compound & space group & method & electronic density of states near the Fermi level (within about 0.2 eV) [states/eV per atom] \\
\hline
orthorhombic YAg$_{3}$Al$_{2}$ & No. 65 & rSCAN & 0.382 \\